Calculated properties

CdHSI in Pmn21 was studied in DFT-r2SCAN, where its total (electronic + ionic) dielectric constant equals 13.1.
hexagonal ZrCl$_{3}$ (zirconium trichloride) in P-62m, no. 189 was studied in r²SCAN+D4, where its total (electronic + ionic) dielectric constant equals 10.2.
Within DFT-r2SCAN, LiLuO2 in R-3m is found to have a total (electronic + ionic) dielectric constant of 38.1.
Within DFT-PBE, sulvanite-type copper tantalum telluride is found to have a total (electronic + ionic) dielectric constant of 9.4.